Crystal & Symmetry & Case & Theory & Remark & Result \\
\hline
Ta4N3 & I4/mmm & interstitial Os, vacancy-ordered rock-salt structure & RPBE on r2SCAN geometries & not checked against measurements & Os defect formation energy (reference: elemental bulk Os) 6.72 eV \\
molybdenum monocarbide (MoC) & P$\bar{6}$m2, hexagonal & interstitial iridium (Ir$_\text{i}$) & RPBE on r2SCAN geometries & not checked against measurements; it pushes an atom of C off its site & Ir defect formation energy (reference: elemental bulk Ir) 9.24 eV \\